Simulation summary

crystal & symmetry & case & method & remark & total magnetic moment per atom [Bohr magnetons per atom] \\
\hline
V2Ni3PtSi6 & Fmm2 & - & optPBE-vdW & - & 0.05 \\
MnIr4 & I4/m & - & WC & not the ground state & 0.52 \\
Co4PtNi(11-20) & P6/mmm & 4.0 Å film & HSE06 & doubtful: the cells may be in different spin or electronic states, so their differences needn't come from the stated change & 1.62 \\
YFeGe(100) & I4/mmm & 8.0 Å film & PBEsol & - & 0.40 \\
Ti4VGa5 & P4/mmm & (110) surface, 3.9 Å film & PBEsol & - & 0.31 \\
Nb4VMn5 & P4/mmm & (110) surface, 8.5 Å film & r2SCAN & doubtful & 0.54 \\
Sc2Co3Al & - & slab model of the (10-10) surface, about 9 Å thick (on the ordered crystal's own axes), with Fe for the outermost Co & r2SCAN & - & 0.61 \\
CrRh2(001) & I41/amd & 22.6 Å film & vdW-DF & - & 0.55 \\